DFT results

[DFT (r2SCAN)] Mg1 O3 Sn2 (Pmm2): formation energy per atom = -1.6 eV atom⁻¹